Computed values

* gas-phase ligand exchange Pt(MeCp)(CH3)3 + GeH4 → PtH(MeCp)(CH3)2 + GeH3CH3: ωB97M-V//ωB97X-D3(BJ) (remark: not checked against measurements) ΔH_rxn at 298 K -42.2 kJ mol⁻¹, Δ_rG(100 °C, 1 bar) -50.5 kJ mol⁻¹, Δ_rG(200 °C, 1 bar) -53.1 kJ mol⁻¹, Δ_rG(300 °C, 1 bar) -55.9 kJ mol⁻¹, Δ_rG(400 °C, 1 bar) -58.6 kJ mol⁻¹
* S substituted for a single top-layer N atom at the (100) face of TiN, S moves off-site on relaxation: BEEF-vdW on rescaled rev-vdW-DF2 geometries (remark: the same calculation in rev-vdW-DF2 missed its lab check on pure metals) substitution energy (S taken from gaseous H2S minus H2, N returned to gaseous NH3 minus 3/2 H2) -1.17 eV, E_seg (vs. equivalent site 4.3 Å deep, negative when this site is preferred) -3.59 eV
* zinc-blende GaAs (F-43m), As on Ga's site next to a vacancy of Ga, charge 0, spin 1/2, about C1 symmetry, nucleus: As with 4 As at 2.48 Å, part of the defect, 4.67 Å from the atom with the most spin: HSE06 (remark: probably depends on the cell's size) ⁷⁵As nuclear quadrupole coupling constant -52.5 MHz, quadrupolar asymmetry parameter η_Q 0.18, integrated spin magnetization in the atom's Voronoi volume -0.001 electrons
* H2O2-induced Mo–N bond breaking without O–O dissociation at an oxidized molybdenum nitride surface in water (cluster model: MoO2(OH)-NHMoO2OH), 3 additional explicit waters, etchant concentration 1 mol/L, via initial coordination of the entering group to the metal: ωB97M-V/SMD//B3LYP-D4 (remark: this method missed its lab check; includes the metal's uptake of water; the metal may hold too few waters; forms with a further bridge, which can be much lower, were left out) electronic energy change from the isolated reactants to the product complex -176.4 kJ mol⁻¹